DFT results

r2SCAN meta-GGA predicts that SmPtCd (space group P-62m) has an enthalpy of formation of -0.95 eV/atom.

r2SCAN meta-GGA gives Ca2Rh2As (calcium rhodium arsenide) (space group No. 43) a K_0 of 77 GPa.

r2SCAN meta-GGA predicts that F at an interstitial site (F_{i}) in Ga2MgGeN4 (space group No. 121) has a single-atom fluorine binding energy in the host of -0.40 eV, a volume change on inserting one F atom of 10.8 Å3 and a change in total magnetic moment of the cell on adding one F atom of 1 Bohr magnetons.

r2SCAN meta-GGA predicts that Al at an interstitial site (Al_{i}) in ordered TiGe1.5Si0.5 (space group No. 20) has an intercalation voltage for one added Al atom of -1.00 V, a volume change on inserting one Al atom of 25.5 Å3 and a change in total magnetic moment of the cell on adding one Al atom of 0.00 Bohr magnetons.

r²SCAN+rVV10 predicts that In8BiAs7 (space group F-43m) has a V/N of 29.2 Å³/atom.

r2SCAN meta-GGA predicts that ErAuPb (space group F-43m) (face: (1 0 0), rich: Pb) has an E_surf of the most favourable (100) termination at the Pb-rich extreme of 0.69 J m⁻² and a work function of the most stable (100) termination in the Pb-rich limit of 4.26 eV.

r2SCAN meta-GGA gives Al2BaSb2O7 (space group No. 155) a calculated density of 4.39 g cm⁻³, an energy relative to competing phases of 2 meV per atom and a cohesive energy of 5.40 eV/atom.

r2SCAN meta-GGA predicts that LaMgGa3 intermetallic (space group No. 119) has a V/N of 21.2 Å³/atom.

r²SCAN, with faces that a learned potential relaxed and DFT didn't gives Mg2TaN3 (magnesium tantalum nitride) (space group No. 36) an energy of formation of a 5 nm nanocrystal based on surface slabs optimised with an ML potential instead of DFT of -1.065 eV/atom.

the study of doping limits (r²SCAN+rVV10, against HSE06's band edges) gives Ba2YGaTe5 (barium yttrium gallium telluride) (space group No. 36) an n-type Fermi-level limit below E_C of -0.45 eV, a p-type dopability limit above the valence band edge of 0.05 eV and a lower of the n-type and p-type doping limits of -0.45 eV.

r²SCAN+U predicts that breathing pyrochlore Cr4InLiS8 has a maximum on-site magnetic moment of 2.85 Bohr magnetons, a μ_0M of 0.53 T and an energy advantage of parallel spin alignment over the best alternative arrangement of 7 meV per magnetic atom.

RPA on RPBE's orbitals, for r²SCAN's lowest face gives γ''-Ni3Nb (space group No. 139) a γ_RPA of 2.60 J m⁻².

r2SCAN meta-GGA gives a neutral Mo-site vacancy (V_{Mo}) in Na5GdMo4O16 (sodium gadolinium molybdenum oxide) (space group No. 88) a M_tot(with vacancy) − M_tot(pristine) of -2 Bohr magnetons.

r²SCAN+rVV10 gives Tb2In3Pb3 (space group P4mm) a shear modulus of elasticity of 20 GPa and a Young's modulus of 53 GPa.

r2SCAN meta-GGA predicts that CoSb3 skutterudite has a calculated density of 7.59 g cm⁻³, an energy relative to competing phases of -74 meV per atom and a cohesive energy of 3.23 eV/atom. Experimentally, it has a density of 7.64 g/cm³ (skutterudite, 298 K, X-ray density).

DFT (PBEsol) predicts that Al7C3N3 (space group No. 186) has a calculated energy band gap of 0.00 eV.

r2SCAN meta-GGA gives V15WP64 (vanadium tungsten phosphide) (space group No. 5) a maximum on-site magnetic moment of 1.71 Bohr magnetons and a μ_0M of 0.01 T.

r2SCAN meta-GGA gives a neutral Li-site vacancy (V_{Li}) in half-Heusler MgLiP (space group No. 216) a M_tot(with vacancy) − M_tot(pristine) of 0.00 Bohr magnetons.

HSE06 hybrid DFT predicts that FeGa2O4 (space group Imma) has a calculated energy band gap of 1.25 eV.

r2SCAN meta-GGA gives the (11-20) surface of NbW4 (space group R-3m) an electron work function of 4.69 eV.

HSE06 hybrid DFT predicts that CaTi2O5 (calcium titanium oxide) (space group No. 59) has a formation energy E_f of the most favorable swap defect between two different elements of 2.65 eV.

r²SCAN+U gives a neutral O-site vacancy (v_{O}) in LiTiVO4 (lithium titanium vanadium oxide) (space group No. 78) a M_tot(with vacancy) − M_tot(pristine) of 2 Bohr magnetons.

r2SCAN meta-GGA predicts that the (111) surface of Li3MgAg6 (space group P4mm) has a surface energy σ of 0.84 J m⁻².

r²SCAN+rVV10 predicts that stannite-type ZnCu2GeS4 has an enthalpy of formation of -0.57 eV/atom.